We ran r2SCAN+rVV10 on polar o-ZrO2 co-doped on the cation sublattice with Ga (3.12%) and Nb (3.12%) (stress-free, one quasi-random Zr30GaNbO64 cell) and found that its effective coordination number of gallium is 5.4, its average bond length l_av of Ga is 2.017 Å, its effective coordination number of zirconium is 6.7, its average bond length l_av of Zr is 2.143 Å, its effective coordination number of niobium is 6.4 and its average bond length l_av of Nb is 2.039 Å.